Computed values

At the DFT (PBEsol) level, Ti5Ga4 in P63/mcm shows a near-Fermi-level density of states (DOS, window half-width ≈ 0.4 eV) of 1.057 states/eV per atom.